HSE06 predicts that the zirconium–nitrogen complex (Zr_Al–N_O) in alpha-Al2O3 (R-3c) (in its lowest form at each charge) (remark: the supercell may bias an open shell's anisotropy; not checked against measurements) has a lowest principal value of the elastic dipole (positive if it expands the crystal) (charge -1, Fermi level at the valence band top) of 14.5 eV, a middle principal value of the elastic dipole (positive if it expands the crystal) (charge -1, Fermi level at the valence band top) of 27.6 eV and a highest principal value of the elastic dipole (positive if it expands the crystal) (charge -1, Fermi level at the valence band top) of 31.3 eV.

r2SCAN gives S on O's site next to Sc on Hf's site in monoclinic HfO2 (P21/c) (in its lowest form at each charge) (remark: not checked against measurements) a lowest principal value of the elastic dipole (positive if it expands the crystal) (charge -1, Fermi level at the valence band top) of -1.8 eV, a middle principal value of the elastic dipole (positive if it expands the crystal) (charge -1, Fermi level at the valence band top) of 11.0 eV and a highest principal value of the elastic dipole (positive if it expands the crystal) (charge -1, Fermi level at the valence band top) of 21.6 eV.

HSE06 gives the nitrogen–chlorine complex (N_C–Cl_C) in 4H-SiC (P63mc) (in its lowest form at each charge) (remark: not checked against measurements) a lowest principal value of the elastic dipole (positive if it expands the crystal) (charge +1, Fermi level at the valence band top) of 6.4 eV, a middle principal value of the elastic dipole (positive if it expands the crystal) (charge +1, Fermi level at the valence band top) of 14.4 eV and a highest principal value of the elastic dipole (positive if it expands the crystal) (charge +1, Fermi level at the valence band top) of 33.0 eV.

r2SCAN predicts that the fluorine–gold complex (F_i–Au_Si) in diamond cubic Si (Fd-3m) (in its lowest form at each charge) has a lowest principal value of the elastic dipole (positive if it expands the crystal) (charge +1, Fermi level at the valence band top) of 0.9 eV, a middle principal value of the elastic dipole (positive if it expands the crystal) (charge +1, Fermi level at the valence band top) of 7.6 eV and a highest principal value of the elastic dipole (positive if it expands the crystal) (charge +1, Fermi level at the valence band top) of 19.1 eV.